According to optB88-vdW, RuPd₃Ir₂Si₃ (Cm, No. 8) (remark: doubtful: it includes the strain energy of another functional's geometry) has an energy of formation of -0.4 eV/atom. According to r²SCAN, Ga₃PBi₂ (P4/mmm, No. 123) has an energy of formation of 0.3 eV/atom. According to PET-OMAD-S (machine-learned potential), Zr6C3N (C2) has an energy of formation of -1.0 eV/atom. At the PBEsol level, SnHg5Se3TeS2 (Cm) shows an energy of formation of -0.2 eV/atom. According to r²SCAN, Zn₅HgS₆ (P1, No. 1) has an energy of formation of -0.7 eV/atom. According to r²SCAN, MoWPt₄ (C2/m, No. 12) has an energy of formation of -0.4 eV/atom. At the r2SCAN-L level, TaTi5Pt2 (P-4m2) (remark: doubtful: it includes the strain energy of another functional's geometry) shows an energy of formation of -0.6 eV/atom. According to HSE06, Cs2SrTe2 (Ibam) has an energy of formation of -1.4 eV/atom. According to r²SCAN, SrCaMgIn₇ (P4̄m2, No. 115) has an energy of formation of -0.4 eV/atom. According to HSE06, delafossite AgScO₂ (R3̄m, No. 166) has an energy of formation of -2.4 eV/atom. According to PBEsol, Pd₄SnSb (P4mm, No. 99) has an energy of formation of -0.5 eV/atom. At the rev-vdW-DF2 level, GeTeSe (P3̄m1, No. 164) shows an energy of formation of 0.0 eV/atom. According to MACE-MPA-0 (machine-learned potential), Mo₅Fe₃ (Cmmm, No. 65) has an energy of formation of 0.2 eV/atom. At the r2SCAN+D3(BJ) level, HfMo3S6Te2 (P3m1) shows an energy of formation of -0.9 eV/atom. At the r²SCAN level, Cr₃Co₇ (C2/m, No. 12) (remark: doubtful: a missing or small moment may come from starting with too little spin, or none) shows an energy of formation of 0.3 eV/atom. According to PBEsol, MgLi₂SiS₂Se₂ (C2, No. 5) has an energy of formation of -1.1 eV/atom. According to HSE06, LiTaRhTl (F4̄3m, No. 216) has an energy of formation of -0.3 eV/atom. According to PBEsol, Ca₂Ta₃O₈ (C2/m, No. 12) has an energy of formation of -2.9 eV/atom. At the PBEsol level, Ba₃SrPd₂O₆ (C2, No. 5) shows an energy of formation of -2.1 eV/atom. At the SCAN+rVV10 level, Co₅PtAl₆ (Cmmm, No. 65) (remark: doubtful: it includes the strain energy of another functional's geometry) shows an energy of formation of -0.8 eV/atom. At the MACE-MPA-0 (machine-learned potential) level, Mn₂Fe₃Ga₃ (Pmmm, No. 47) shows an energy of formation of -0.1 eV/atom. At the PBEsol level, Ni₃Sb₂ (Ibam, No. 72) shows an energy of formation of -0.2 eV/atom. At the PBEsol level, Cd₂Sn₂HgTe₅ (P1̄, No. 2) (56% unlike-species pairs, P1̄ ordering) shows an energy of formation of -0.2 eV/atom. At the r²SCAN level, Ca₂Fe₂Ge₂N (C2/m, No. 12) (remark: doubtful: it includes the strain energy of another functional's geometry) shows an energy of formation of -0.5 eV/atom. At the PBEsol level, Fe₅B₂ (C2/c, No. 15) shows an energy of formation of -0.3 eV/atom. At the SCAN level, Ca₂ScPd₄Ge₃ (P4̄m2, No. 115) (remark: doubtful: it includes the strain energy of another functional's geometry) shows an energy of formation of -0.9 eV/atom. At the PBEsol level, K2PuCl6 (P-3m1) shows an energy of formation of -1.9 eV/atom. At the MACE-MPA-0 (machine-learned potential) level, La2Zn3Ag5 (C2) shows an energy of formation of -0.2 eV/atom. According to rMS-RPBEl, InAl₂C (P6₃/mmc, No. 194) has an energy of formation of 0.0 eV/atom. According to r2SCAN+D3(BJ), Hf₂TeSe₆ (P3̄1m, No. 162) has an energy of formation of -1.0 eV/atom. According to N12, BaSrMgH₆ (P3m1, No. 156) has an energy of formation of -0.3 eV/atom. According to PET-OMat-S (machine-learned potential), Mn₂Co₄SiGe (P4/mmm, No. 123) has an energy of formation of -0.4 eV/atom.